Within r2SCAN with a full core hole, an O atom (of a hydroxyl; neighbours Ga at 1.85 Å (which has 4 O), In at 2.20 Å (6 O); H at 1.003 Å; 1.0 Å from the defect) at interstitial H (charge +1; as a hydroxyl; nearest metals Ga at 2.4 Å, Ga at 2.5 Å, In at 2.6 Å, Ga at 2.9 Å and In at 3.3 Å) in a-InGaO (In:Ga = 1:2) (1 eV broadening, energy scale calibrated to ZnO's measured peak) (remark: such values missed their lab check; a learned potential made the glass; includes a lasting rearrangement of the glass) is found to have an O K-edge absorption onset at a cross section of 0.25 Mb of 533.31 eV, an intensity-weighted mean energy of the O K-edge absorption (528–548 eV) of 539.59 eV, an oxygen K-edge absorption peak energy (1st of 3 peaks) of 534.8 eV, an absorption peak position E_peak at the O K edge (peak 2 of 3) of 538.9 eV and an oxygen K-edge NEXAFS peak position (3rd peak out of 3) of 543.0 eV.
Within r2SCAN with half a core hole, an O atom (neighbours Ga at 1.79 Å (which has 4 O), Zn at 1.87 Å (4 O), Zn at 1.93 Å (4 O)) in a-GaZnO (Ga:Zn = 1:2) (defect-free, quenched sample 2, 1 eV broadening, energy scale calibrated to ZnO's measured peak) (remark: such values missed their lab check; a learned potential made the glass) is found to have an O K-edge absorption onset at a cross section of 0.25 Mb of 532.33 eV, an intensity-weighted mean energy of the O K-edge absorption (528–548 eV) of 539.05 eV, an oxygen K-edge absorption peak energy (1st of 2 peaks) of 536.9 eV and an absorption peak position E_peak at the O K edge (peak 2 of 2) of 544.6 eV.
Within LAK with a full core hole on r2SCAN geometries, an O atom (neighbours Ga at 1.86 Å (which has 5 O), In at 2.03 Å (5 O), In at 2.20 Å (6 O)) in amorphous 1:3:2 indium-gallium-zinc oxide (defect-free, quenched sample 5, 1 eV broadening, energy scale calibrated to ZnO's measured peak) (remark: such values missed their lab check; a learned potential made the glass) is found to have an O K-edge absorption onset at a cross section of 0.25 Mb of 531.58 eV, an intensity-weighted mean energy of the O K-edge absorption (528–548 eV) of 538.79 eV, an oxygen K-edge absorption peak energy (1st of 3 peaks) of 533.0 eV, an absorption peak position E_peak at the O K edge (peak 2 of 3) of 538.5 eV and an oxygen K-edge NEXAFS peak position (3rd peak out of 3) of 541.1 eV.
An O atom (neighbours Ga at 1.86 Å (which has 4 O), Ga at 1.89 Å (4 O), Ga at 1.90 Å (4 O)) in a-GaZnO (Ga:Zn = 2:1) (defect-free, quenched sample 8, 1 eV broadening, energy scale calibrated to ZnO's measured peak) was studied in r2SCAN with half a core hole (remark: such values missed their lab check; a learned potential made the glass), where its O K-edge absorption onset at a cross section of 0.25 Mb equals 533.18 eV, its intensity-weighted mean energy of the O K-edge absorption (528–548 eV) equals 539.55 eV, its oxygen K-edge absorption peak energy (1st of 3 peaks) equals 534.7 eV, its absorption peak position E_peak at the O K edge (peak 2 of 3) equals 538.8 eV and its oxygen K-edge NEXAFS peak position (3rd peak out of 3) equals 546.5 eV.
Within r2SCAN with a full core hole, an O atom (neighbours Ga at 1.79 Å (which has 4 O), Zn at 1.90 Å (4 O), In at 2.15 Å (6 O)) in amorphous InGaZnO4 cooled from the melt at 3 K/ps (defect-free, quenched sample 5, 1 eV broadening, energy scale calibrated to ZnO's measured peak) (remark: such values missed their lab check; a learned potential made the glass) is found to have an O K-edge absorption onset at a cross section of 0.25 Mb of 532.23 eV, an intensity-weighted mean energy of the O K-edge absorption (528–548 eV) of 538.31 eV, an oxygen K-edge absorption peak energy (1st of 2 peaks) of 534.6 eV and an absorption peak position E_peak at the O K edge (peak 2 of 2) of 537.1 eV.
An O atom (of a hydroxyl; neighbours Ga at 1.90 Å (which has 5 O), In at 2.08 Å (5 O); H at 0.987 Å; 0.99 Å from the defect) at interstitial H (charge +1; as a hydroxyl; nearest metals Ga at 2.5 Å, In at 2.7 Å, In at 2.8 Å, Ga at 3.1 Å and In at 3.1 Å) in a-InGaO (In:Ga = 2:1) (1 eV broadening, energy scale calibrated to ZnO's measured peak) was studied in r2SCAN with a full core hole (remark: such values missed their lab check; a learned potential made the glass; includes a lasting rearrangement of the glass), where its O K-edge absorption onset at a cross section of 0.25 Mb equals 533.59 eV, its intensity-weighted mean energy of the O K-edge absorption (528–548 eV) equals 539.56 eV, its oxygen K-edge absorption peak energy (1st of 3 peaks) equals 536.4 eV, its absorption peak position E_peak at the O K edge (peak 2 of 3) equals 539.0 eV and its oxygen K-edge NEXAFS peak position (3rd peak out of 3) equals 547.0 eV.
Within r2SCAN with half a core hole, an O atom (neighbours Ga at 1.94 Å (which has 5 O), Ga at 2.08 Å (6 O), In at 2.14 Å (6 O), In at 2.29 Å (6 O)) in amorphous 3:2:1 indium-gallium-zinc oxide (defect-free, quenched sample 5, 1 eV broadening, energy scale calibrated to ZnO's measured peak) (remark: such values missed their lab check; a learned potential made the glass) is found to have an O K-edge absorption onset at a cross section of 0.25 Mb of 532.50 eV, an intensity-weighted mean energy of the O K-edge absorption (528–548 eV) of 538.91 eV, an oxygen K-edge absorption peak energy (1st of 2 peaks) of 534.8 eV and an absorption peak position E_peak at the O K edge (peak 2 of 2) of 539.0 eV.
Within r2SCAN with half a core hole, an O atom (neighbours Ga at 1.94 Å (which has 3 O), Zn at 2.01 Å (4 O), Ga at 2.03 Å (4 O), Ga at 2.05 Å (5 O); 2.3 Å from the defect) at an O vacancy (charge 0; the missing O was bonded to 3 Ga; nearest metals Ga at 1.5 Å, Ga at 1.6 Å, Ga at 2.1 Å, Ga at 3.6 Å and Ga at 3.7 Å) in amorphous Ga-Zn oxide (Ga:Zn = 5:1) (1 eV broadening, energy scale calibrated to ZnO's measured peak) (remark: such values missed their lab check; a learned potential made the glass) is found to have an O K-edge absorption onset at a cross section of 0.25 Mb of 532.08 eV, an intensity-weighted mean energy of the O K-edge absorption (528–548 eV) of 539.19 eV, an oxygen K-edge absorption peak energy (1st of 4 peaks) of 535.2 eV, an absorption peak position E_peak at the O K edge (peak 2 of 4) of 537.0 eV, an oxygen K-edge NEXAFS peak position (3rd peak out of 4) of 539.6 eV and an O K-edge XAS peak position (4th of 4 peaks) of 542.1 eV.
An O atom (neighbours Zn at 1.97 Å (which has 4 O), Zn at 2.05 Å (4 O), Zn at 2.07 Å (5 O), In at 2.10 Å (6 O)) in a-InZnO (In:Zn = 1:2) (defect-free, quenched sample 5, 1 eV broadening, energy scale calibrated to ZnO's measured peak) was studied in r2SCAN with half a core hole (remark: such values missed their lab check; a learned potential made the glass), where its O K-edge absorption onset at a cross section of 0.25 Mb equals 532.09 eV, its intensity-weighted mean energy of the O K-edge absorption (528–548 eV) equals 538.72 eV, its oxygen K-edge absorption peak energy (1st of 3 peaks) equals 534.7 eV, its absorption peak position E_peak at the O K edge (peak 2 of 3) equals 538.7 eV and its oxygen K-edge NEXAFS peak position (3rd peak out of 3) equals 546.4 eV.
Within r2SCAN with a full core hole, an O atom (neighbours Zn at 1.91 Å (which has 4 O), Zn at 1.97 Å (4 O), Zn at 2.02 Å (4 O), In at 2.25 Å (6 O)) in a-InZnO (In:Zn = 1:5) (defect-free, quenched sample 1, 1 eV broadening, energy scale calibrated to ZnO's measured peak) (remark: such values missed their lab check; a learned potential made the glass) is found to have an O K-edge absorption onset at a cross section of 0.25 Mb of 532.09 eV, an intensity-weighted mean energy of the O K-edge absorption (528–548 eV) of 538.54 eV, an oxygen K-edge absorption peak energy (1st of 2 peaks) of 534.2 eV and an absorption peak position E_peak at the O K edge (peak 2 of 2) of 539.9 eV.
An O atom (of a hydroxyl; neighbours In at 2.16 Å (which has 5 O), In at 2.36 Å (7 O), In at 2.47 Å (6 O); H at 0.979 Å; 0.98 Å from the defect) at interstitial H (charge +1; as a hydroxyl; nearest metals In at 2.7 Å, In at 2.7 Å, In at 2.8 Å, In at 2.9 Å and In at 3.0 Å) in amorphous In-Ga oxide (In:Ga = 3:1) (1 eV broadening, energy scale calibrated to ZnO's measured peak) was studied in LAK with a full core hole on r2SCAN geometries (remark: such values missed their lab check; a learned potential made the glass; includes a lasting rearrangement of the glass), where its O K-edge absorption onset at a cross section of 0.25 Mb equals 533.45 eV, its intensity-weighted mean energy of the O K-edge absorption (528–548 eV) equals 539.04 eV, its oxygen K-edge absorption peak energy (1st of 3 peaks) equals 535.4 eV, its absorption peak position E_peak at the O K edge (peak 2 of 3) equals 537.9 eV and its oxygen K-edge NEXAFS peak position (3rd peak out of 3) equals 546.6 eV.
An O atom (neighbours Zn at 1.87 Å (which has 3 O), In at 2.17 Å (6 O), In at 2.20 Å (5 O), In at 2.25 Å (5 O); 2.56 Å from the defect) at an O vacancy (charge +2; the missing O was bonded to 2 In, 1 Ga and 1 Zn; nearest metals In at 2.4 Å, In at 2.5 Å, Zn at 2.6 Å, Ga at 2.8 Å and Zn at 2.9 Å) in amorphous In-Ga-Zn oxide (In:Ga:Zn = 2:1:3) (1 eV broadening, energy scale calibrated to ZnO's measured peak) was studied in r2SCAN with half a core hole (remark: such values missed their lab check; a learned potential made the glass), where its O K-edge absorption onset at a cross section of 0.25 Mb equals 531.89 eV, its intensity-weighted mean energy of the O K-edge absorption (528–548 eV) equals 538.62 eV, its oxygen K-edge absorption peak energy (1st of 4 peaks) equals 534.1 eV, its absorption peak position E_peak at the O K edge (peak 2 of 4) equals 536.5 eV, its oxygen K-edge NEXAFS peak position (3rd peak out of 4) equals 541.7 eV and its O K-edge XAS peak position (4th of 4 peaks) equals 544.1 eV.
An O atom (neighbours Ga at 1.81 Å (which has 4 O), Zn at 1.99 Å (4 O), Zn at 2.00 Å (4 O), Zn at 2.20 Å (5 O)) in a-GaZnO (Ga:Zn = 1:5) (defect-free, quenched sample 1, 1 eV broadening, energy scale calibrated to ZnO's measured peak) was studied in LAK with a full core hole on r2SCAN geometries (remark: such values missed their lab check; a learned potential made the glass), where its O K-edge absorption onset at a cross section of 0.25 Mb equals 532.35 eV, its intensity-weighted mean energy of the O K-edge absorption (528–548 eV) equals 538.58 eV, its oxygen K-edge absorption peak energy (1st of 2 peaks) equals 535.5 eV and its absorption peak position E_peak at the O K edge (peak 2 of 2) equals 543.5 eV.
An O atom (of a hydroxyl; neighbours In at 2.18 Å (which has 5 O), In at 2.30 Å (6 O), In at 2.63 Å (6 O); H at 0.978 Å; 0.98 Å from the defect) at interstitial H (charge +1; as a hydroxyl; nearest metals Zn at 2.7 Å, In at 2.7 Å, In at 2.9 Å, Zn at 3.0 Å and In at 3.2 Å) in a-InZnO (In:Zn = 2:1) (1 eV broadening, energy scale calibrated to ZnO's measured peak) was studied in LAK with a full core hole on r2SCAN geometries (remark: such values missed their lab check; a learned potential made the glass), where its O K-edge absorption onset at a cross section of 0.25 Mb equals 533.28 eV, its intensity-weighted mean energy of the O K-edge absorption (528–548 eV) equals 538.78 eV, its oxygen K-edge absorption peak energy (1st of 2 peaks) equals 536.0 eV and its absorption peak position E_peak at the O K edge (peak 2 of 2) equals 538.9 eV.
Within LAK with a full core hole on r2SCAN geometries, the mean spectrum of 8 random O atoms in amorphous 2:3:1 indium-gallium-zinc oxide (defect-free, quenched sample 8, 1 eV broadening, energy scale calibrated to ZnO's measured peak) (remark: such values missed their lab check; a learned potential made the glass) is found to have an O K-edge absorption onset at a cross section of 0.25 Mb of 532.33 eV, an intensity-weighted mean energy of the O K-edge absorption (528–548 eV) of 538.61 eV and a photon energy hν of the single maximum in the O K-edge photoabsorption cross-section of 534.6 eV.
Within r2SCAN with a full core hole, an O atom (neighbours Zn at 1.87 Å (which has 4 O), Zn at 1.97 Å (4 O), Zn at 2.03 Å (4 O), In at 2.23 Å (5 O); 3.72 Å from the defect) at an O vacancy (charge +2; the missing O was bonded to 1 In and 3 Zn; nearest metals Zn at 2.0 Å, Zn at 2.0 Å, In at 2.4 Å, Zn at 2.5 Å and Zn at 2.9 Å) in amorphous 1:3:6 indium-gallium-zinc oxide (1 eV broadening, energy scale calibrated to ZnO's measured peak) (remark: such values missed their lab check; a learned potential made the glass) is found to have an O K-edge absorption onset at a cross section of 0.25 Mb of 531.75 eV, an intensity-weighted mean energy of the O K-edge absorption (528–548 eV) of 538.66 eV, an oxygen K-edge absorption peak energy (1st of 4 peaks) of 533.9 eV, an absorption peak position E_peak at the O K edge (peak 2 of 4) of 535.9 eV, an oxygen K-edge NEXAFS peak position (3rd peak out of 4) of 537.7 eV and an O K-edge XAS peak position (4th of 4 peaks) of 543.2 eV.